[r²SCAN ΔSCF on r²SCAN+rVV10 geometries] bare Si(100), with buckled dimers (p(2×2)), Si atom (bonded to 2 H and 2 N, and to Si of the surface) of intact adsorbed SiH2(NEt2)2, coverage 0.42 per nm² (remark: not checked against measurements; partly dissociated, with a bond stretched by over 18%; at best metastable, as a reacted form is lower): ΔE_B(Si 2p3/2) referenced to Si bonded to 2 H and 2 N in gas-phase SiH2(NEt2)2 = -0.73 eV, initial-state part of the Si 2p3/2 shift (relative to Si bonded to 2 H and 2 N in gaseous SiH2(NEt2)2) = 1.81 eV, final-state (screening) part of the Si 2p3/2 shift (relative to Si bonded to 2 H and 2 N in gaseous SiH2(NEt2)2) = -2.54 eV